Simulation summary

LAK + defect scattering theory gives a Ni(i) center in intermetallic NiAl (space group Pm-3m, no. 221) (remark: not checked against measurements; a host atom left its site as it relaxed) a dρ_0/dc (c → 0) of 10.8 μΩ cm per at.%.

transition-state theory on optB88-vdW//r2SCAN+rVV10 gives the reaction Ru(C6H6)(chd) → Ru(C6H6)* + chd* (Ru(C6H6)(chd) = (benzene)(1,3-cyclohexadiene)ruthenium) on pristine Mo(110) (10 Pa gas pressure, 1.12 nm² cell) (remark: r2SCAN+rVV10 missed its lab check on sticking probabilities; crowded by its periodic images; from a constrained structure, not a true saddle; the adsorbed molecule has a nearly broken bond; with estimated vibrations) an activation energy for reaction out of the adsorbed state from the Arrhenius equation at 250 °C of 0.95 eV, a log10 of the first-order rate constant for reaction of the adsorbed species, in s⁻¹, at 250 °C of 3.8 and a log₁₀ of the forward reaction rate per surface site (s⁻¹) at 250 °C, back reaction ignored of 3.7.

r2SCAN+rVV10 on rev-vdW-DF2 geometries gives an ordered monolayer of the aminosilane C10H17NSi (O-H* + R-SiMe2(NMe2) → O-SiMe2R* + HNMe2, R = phenyl) on low-cristobalite SiO2(101) with single (non-geminal) silanols at an areal density of 4.9 nm⁻² (packing density 2.45 molecules/nm², 2 per supercell) (remark: not checked against measurements) a ΔE_rxn per molecule (vs uncoated surface + gas, negative if favourable) of -1.09 eV.

HSE06 + Boltzmann transport with a constant mean free path gives TiFe (space group Pm-3m) (r2SCAN structure) (remark: the same calculation in r2SCAN missed its lab check) a Hall carrier density at 295 K from the absolute value of the average Hall coefficient of 1.42 ×10²² cm⁻³ and a 295 K Hall mobility per nm of MFP of 1.59 cm²/Vs.

optB88-vdW//rev-vdW-DF2 predicts that the reaction SiBrI3* → SiI3* + Br* on Si-terminated C54-TiSi2(111) (remark: not checked against measurements) has a ΔE_r (each adsorbed species calculated separately) of -1.05 eV.

r2SCAN predicts that an In atom (bonded to 5 O; to 4 O without the defect; 3.97 Å from the defect) at an O vacancy holding one H (charge +1; as H on metal; the missing O was bonded to 2 In and 1 Zn; nearest metals In at 2.0 Å, Zn at 2.1 Å, In at 2.2 Å, In at 3.1 Å and Zn at 3.7 Å) in amorphous In-Zn mixed oxide with a molar In-to-Zn ratio of 1:1 (remark: such values missed their lab check, which had only other elements; a learned potential made the glass) has a ¹¹⁵In nuclear quadrupole coupling constant (C_Q) of -294 MHz and a quadrupole asymmetry parameter η of 0.59.

r2SCAN gives Al-substituted polar orthorhombic HfO2 with Al on 6.25% of cation sites and 1.56% of the O sites vacant to compensate it (film orientation (001), -1% biaxial strain, Hf30Al2O63 simulation cell, one quasi-random structure) (remark: not checked against measurements) a lattice parameter a of 5.191 angstrom, a lattice constant b of 4.960 angstrom and a c-axis lattice parameter of 5.076 angstrom.

DD-PBE0 on HSE06 geometries predicts that a C(N) center in wurtzite AlN (charge +2, spin 1/2, about Cs symmetry, nucleus: N with 1 C at 1.59 Å and 3 Al at 1.81 to 2.01 Å, 1.59 Å from the atom with the most spin) (remark: this charge is never the stable one; the ground state is unsure) has a ¹⁴N isotropic hyperfine coupling constant of 1.71 MHz, an axial part b of the ¹⁴N hyperfine interaction (A∥ = a_iso + 2b) of 5.50 MHz, a C_Q(¹⁴N) of 4.50 MHz and a Voronoi spin population of the atom of 0.091 electrons.